First-principles data

Sc2Si2Se(10-12) (space group P-6m2) / r2SCAN / surface energy 0.71 J/m²
Mg3CdS4(310) (space group Pm-3m) / r2SCAN / surface energy 0.58 J/m²
Na2Mg2N (space group R-3m), (0001) surface / r2SCAN / surface energy 0.33 J/m²
Fe3Cu3Zn2(001) (space group P4/mmm) / r2SCAN / surface energy 1.58 J/m²
γ-Li3PS4(230) / r2SCAN+rVV10 / surface energy 0.37 J/m²
SiPF7 (space group P213), (221) surface / r2SCAN / surface energy 0.04 J/m²
AcTe3 (space group Cmcm), (010) surface / r2SCAN+rVV10 / surface energy 0.17 J/m²
HgBeTe2(110) (space group I-42d) / r2SCAN+rVV10 / surface energy 0.39 J/m²
Mg2AsI6F(001) (space group P-1) / r2SCAN / surface energy 0.02 J/m²
PdPt2Te3 (space group P63/mmc), (10-10) surface / r2SCAN+rVV10 / surface energy 0.65 J/m²
cinnabar-type HgTe(0001) / r2SCAN / surface energy 0.18 J/m²
Ag3InGa2Se6(100) (space group I-4) / r2SCAN+rVV10 (remark: perhaps lowered by a distortion) / surface energy 0.74 J/m²
Mg3GaN(100) (space group Pm-3m) / r2SCAN / surface energy 0.86 J/m²
Mo2CH (space group R-3m), (10-17) surface / r2SCAN / surface energy 2.38 J/m²
TlTe(100) (space group Fm-3m) / r2SCAN+rVV10 / surface energy 0.32 J/m²
CoZn2Al6 (space group I4/mmm), (101) surface, no spin / r2SCAN / surface energy 1.28 J/m²
Li6BiTe2(01-14) (space group P-3m1) / r2SCAN+D4 / surface energy 0.32 J/m²
GaSn2Br5 (space group I4/mcm), (112) surface / r2SCAN+rVV10 / surface energy 0.23 J/m²
CeZr2GeO8(110) (space group I-42m) / r2SCAN / surface energy 1.30 J/m²
LiGa6Si(010) (space group Cmc21) / r2SCAN+rVV10 / surface energy 0.87 J/m²
La2Si2N4S(101) (space group P21) / PBEsol / surface energy 1.16 J/m²
TiSnO3(130) (space group I4/m) / r2SCAN / surface energy 0.32 J/m²
La3CuAs2Te2 (space group Fdd2), (100) surface / r2SCAN (remark: perhaps lowered by a distortion) / surface energy 0.81 J/m²
Ba2Pd(210) (space group P4/mmm) / PBEsol / surface energy 0.45 J/m²
ScAgSn(100) (space group F-43m) / r2SCAN / surface energy 1.17 J/m²
Mg4In(310) (space group I4/m) / r2SCAN / surface energy 0.76 J/m²
KMg2ScS4(01-12) (space group P-3m1) / r2SCAN / surface energy 0.53 J/m²
Ca3LaHfTaO9(001) (space group P21/c) / r2SCAN / surface energy 1.27 J/m²
HgTe3 (space group Im-3m), (321) surface / r2SCAN+rVV10 / surface energy 0.37 J/m²
Pb3Hf2S7(010) (space group Pnma) / r2SCAN+rVV10 / surface energy 0.24 J/m²
LuY2Au6(110) (space group I4/mmm) / r2SCAN / surface energy 1.03 J/m²
RuAsP(110) (space group Pmn21) / r2SCAN / surface energy 1.49 J/m²